DFT results

[r²SCAN] Sc3PuS4 (space group R-3m, No. 166): Fermi-level density of states = 0.70 per eV per atom
[r²SCAN+rVV10] C20H12N4NiS8 (space group P-1, No. 2): Fermi-level density of states = 0.11 per eV per atom
[r²SCAN] Sc12Co5Te (space group Immm): Fermi-level density of states = 0.43 per eV per atom
[r²SCAN] Pt5SiSb (space group P4/mmm): Fermi-level density of states = 0.43 per eV per atom
[r²SCAN] MoAs2 (space group C2/m, No. 12): Fermi-level density of states = 0.32 per eV per atom
[r²SCAN] ordered Y4Sn0.5Ge2.5 (space group I-4, No. 82): Fermi-level density of states = 0.070 per eV per atom
[r²SCAN] La6NiIr2Pt (space group R3, No. 146): Fermi-level density of states = 0.71 per eV per atom
[r²SCAN+rVV10] La2GeSe (space group P4/mmm, No. 123): Fermi-level density of states = 0.23 per eV per atom
[r²SCAN] V2Cr8Fe (space group C2/m, No. 12): Fermi-level density of states = 0.47 per eV per atom
[r²SCAN] SrLa3Ru (space group Pm-3m, No. 221): Fermi-level density of states = 0.80 per eV per atom
[r²SCAN] Co3Ni2 (space group R-3m): Fermi-level density of states = 0.79 per eV per atom
[r²SCAN+rVV10] Ag2CuSnSe3S (space group Cm): Fermi-level density of states = 0.57 per eV per atom